First-principles data

Mg₄HfZr₃Rh₄Ga₄ (P4̄3m) by hybrid DFT (HSE06) (remark: doubtful: it includes the strain energy of another functional's geometry) -> excess enthalpy over a mechanical mixture of F4̄3m MgHfRhGa and F4̄3m MgZrRhGa -0.251 meV/atom